1. free-standing (001) slab of polar orthorhombic (Pca21) HfO2 with 6 cation layers, polar axis c, with 1 × (F⁻ added on the positive face and O replaced by F on the negative face) per 26 Å² cell: PBEsol on r2SCAN+rVV10 geometries (remark: not checked against measurements; rough, as the bare film leaves this phase) energy change ΔE on adding charges to the faces of the bare film by uptake of HF and loss of H2O (per pair, negative when favoured) -1.265 eV
2. isolated ZrO2(111) slab of 5 cation planes built from the cubic P-43m phase, with 1 HF taken up on each face per 45 Å² cell: one-shot HSE06 on r2SCAN+rVV10 orbitals and geometries (remark: not checked against measurements; the film left that phase as it relaxed, and what it became depends on the search; the bare film was held to its symmetry) E_ads per HF on the clean slab (negative if exothermic) -2.307 eV
3. free-standing (111) slab of polar orthorhombic (Pca21) Hf0.5Zr0.5O2 with 3 cation layers, polar axis c, Hf and Zr in alternate planes, with 4 H2O taken up on each face per 45 Å² cell: one-shot HSE06 on r2SCAN+rVV10 orbitals and geometries (remark: the same calculation in r2SCAN+rVV10 missed its lab check; includes the effect of the field from its faces' net charge) E_ads per H2O on the clean slab (negative if exothermic) -0.984 eV